First-principles data

formula  symmetry  system  method  remark  result
Sn3Ge2S2Se8  Cm  2D slab, thickness of 2 layers  rVV10  doubtful  electron affinity (EA) 5.89 eV
Sc6ZnTe2  P-62m  -  HISS  -  calculated energy gap 0.00 eV
FrNa2P  Pmmn  -  HSE12s  -  calculated lowest direct bandgap 0.656 eV
TiSi3TaC5  P3m1  B substitutional on C (site 2 of 5), site fraction 1/20  GGA-PBEsol  -  density of states within about 0.4 eV of the Fermi energy 0.214 states/eV per atom
Pb3SnSe4  P4/mmm  -  HSE06  -  ΔHf -0.55 eV per atom
K2MnCl4Br2  I4/mmm  (101) face, 22.6 Å thick  HSE06  -  electron affinity (EA) 5.73 eV
KLiZnTe2  I-4m2  (100) face, 8.7 Å thick  HSEsol  -  ionisation energy 5.05 eV
Rh2In2Sn  P-3m1  -  PET-OMAD-S (machine-learned potential)  -  G_VRH 48.80 GPa; aggregate Young's modulus Y (VRH) 129.5 GPa; elastic stiffness constant C11 187.2 GPa; elastic stiffness constant C12 98.94 GPa; elastic stiffness constant C13 84.52 GPa; elastic stiffness constant C33 207.8 GPa